Computed values

We ran r²SCAN+rVV10 on a surface Co atom (bonded to 9 Co, and to Hf of the adsorbate; 0.2 Å below the adsorbate-free surface's top heavy atom) beside intact adsorbed HfCl4 on uncovered (0001) face of cobalt (adsorbed at an areal density of 1.19/nm²) and found that its minimum bond distance r_min(Co–Co) is 2.28 Å, its max. Co-Co bond distance is 2.51 Å and its Co–Hf(ads) bond length is 2.31 Å.